{"compound": "HfIrPdSc", "space_group": "F-43m", "method": "hybrid DFT (HSE06)", "calculated band gap [eV]": 0.00}
{"compound": "AsIn4P3", "space_group": "P-43m", "method": "TASK", "calculated band gap [eV]": 1.45}
{"compound": "Ga3InP4", "space_group": "P3m1", "system": "on the lattice of InGa3As4", "method": "HSE12", "calculated band gap [eV]": 1.51}
{"compound": "Ba2F6Zn", "space_group": "P-3m1", "system": "-0.75% uniaxial strain along [0001]", "method": "DFT-PBEsol", "calculated band gap [eV]": 5.83}
{"compound": "Al2Mg6N", "space_group": "Fm-3m", "system": "on the lattice of Mg6In2N", "method": "hybrid DFT (HSE06)", "calculated band gap [eV]": 0.00}
{"compound": "La6As2SbBiP2", "space_group": "C2/m", "method": "DFT (r2SCAN)", "calculated band gap [eV]": 0.00}
{"compound": "As3Ga2In4P3", "space_group": "P3m1", "system": "at 1 GPa", "method": "GW (G0W0 from HSE06)", "calculated band gap [eV]": 1.07}
{"compound": "Al3TiRh4", "space_group": "P4/mmm", "method": "hybrid DFT (HSE06)", "calculated band gap [eV]": 0.00}